We ran DFT-HSE06 on an interstitial ruthenium atom in corundum (aluminum(III) oxide) (charge -1, spin 1/2, about C1 symmetry, nucleus: O with 3 Al at 1.83 to 1.93 Å and 1 Ru at 2.25 Å, 2.25 Å from the atom with the most spin) (remark: this charge is never the stable one) and found that its p contribution to the site's PAW-sphere spin magnetisation is 0.059 electrons.
We ran DFT-HSE06 on a carbon substitutional on oxygen complexed with a fluorine substitutional on oxygen in baddeleyite (zirconium(IV) oxide) (charge 0, spin 1/2, on the O site with 4 Zr at a mean 2.21 Å and the O site with 3 Zr at a mean 2.09 Å, about C1 symmetry, nucleus: O with 4 Zr at 2.15 to 2.30 Å, 2.59 Å from the atom with the most spin) (remark: this charge is never the stable one) and found that its p contribution to the site's PAW-sphere spin magnetisation is 0.045 electrons.
We ran DFT-HSE06 on La on Hf's site next to Si on Hf's site in HfSiO4 (I41/amd) (charge -2, spin 1/2, about C1 symmetry, nucleus: O with 1 Si at 1.59 Å and 1 Hf at 2.09 Å, 2.66 Å from the atom with the most spin) and found that its p contribution to the site's PAW-sphere spin magnetisation is 0.030 electrons.
When a tin substitutional on hafnium complexed with an interstitial nitrogen atom in monoclinic hafnium(IV) oxide (charge +2, spin 1/2, about C1 symmetry, nucleus: N with 2 O at 1.34 to 1.37 Å and 4 Hf at 2.38 to 2.94 Å, part of the defect and with the most spin) is calculated with DFT-HSE06, the p contribution to the site's PAW-sphere spin magnetisation is 0.497 electrons.
We ran DFT-HSE06 on a lithium substitutional on gallium complexed with a lithium substitutional on gallium in beta-gallium sesquioxide (C2/m) (charge -1, spin 1/2, on the Ga site with 4 O at a mean 1.84 Å and the Ga site with 4 O at a mean 1.84 Å, about C2 symmetry, nucleus: O with 2 Ga at 1.84 to 1.94 Å and 1 Li at 1.91 Å, with the most spin, mean of 2 alike) and found that its p contribution to the site's PAW-sphere spin magnetisation is 0.415 electrons.
When a nitrogen substitutional on oxygen complexed with a silicon substitutional on yttrium in bixbyite yttrium sesquioxide (charge -1, spin 1/2, on the Y site with 6 O at a mean 2.28 Å, about C1 symmetry, nucleus: O with 1 Si at 1.69 Å and 3 Y at 2.50 to 2.78 Å, 2.62 Å from the atom with the most spin) is calculated with DFT-HSE06 (remark: this charge is never the stable one), the p contribution to the site's PAW-sphere spin magnetisation is 0.008 electrons.
We ran DFT-HSE06 on a cadmium substitutional on gallium complexed with an oxygen substitutional on phosphorus in gallium monophosphide (GaP) (charge -1, spin 1/2, about C3v symmetry, nucleus: O with 3 Ga at 2.05 Å and 1 Cd at 2.43 Å, part of the defect, 2.05 Å from the atom with the most spin) (remark: this charge is never the stable one; probably depends on the cell's size) and found that its p contribution to the site's PAW-sphere spin magnetisation is -0.024 electrons.
We ran DFT-HSE06 on Cd on Ga's site next to In on Ga's site in wurtzite GaN (P63mc) (charge +1, spin 1, about C1 symmetry, nucleus: N with 3 Ga at 1.93 to 1.95 Å and 1 Cd at 2.20 Å, 3.54 Å from the atom with the most spin) and found that its p contribution to the site's PAW-sphere spin magnetisation is 0.288 electrons.
When a scandium substitutional on hafnium in ordered Hf₀.₅Zr₀.₅O₂ (Pc) (polar orthorhombic phase, Hf and Zr in alternate (001) planes, charge 0, spin 1/2, about C1 symmetry, nucleus: O with 2 Zr at 2.04 to 2.14 Å and 1 Hf at 2.15 Å, 2.77 Å from the atom with the most spin) is calculated with DFT-HSE06 (remark: a lower, rearranged state exists), the p contribution to the site's PAW-sphere spin magnetisation is 0.021 electrons.
When an osmium substitutional on zinc in zinc monoxide (ZnO) (charge +3, spin 1/2, about Cs symmetry, nucleus: O with 1 Os at 1.79 Å and 2 Zn at 2.16 Å, 1.79 Å from the atom with the most spin) is calculated with DFT-HSE06, the p contribution to the site's PAW-sphere spin magnetisation is 0.102 electrons.
We ran DFT-HSE06 on F on O's site next to Si on Ge's site in alpha-quartz GeO2 (P3121) (charge 0, spin 1/2, about C1 symmetry, nucleus: O with 2 Ge at 1.73 to 1.78 Å, 1.78 Å from the atom with the most spin) (remark: this charge is never the stable one) and found that its p contribution to the site's PAW-sphere spin magnetisation is 0.069 electrons.
When a tantalum substitutional on aluminum in aluminium nitride (AlN) (charge 0, spin 1, about C3v symmetry, nucleus: N with 3 Al at 1.87 to 1.88 Å and 1 Ta at 2.21 Å, 2.21 Å from the atom with the most spin) is calculated with DFT-HSE06, the p contribution to the site's PAW-sphere spin magnetisation is 0.007 electrons.